BeHf<sub>2</sub>N<sub>4</sub>Sr [#63] by r2SCAN → shortest Be–N distance 1.72 Å, shortest Hf–N distance 2.17 Å, shortest Sr–N distance 2.63 Å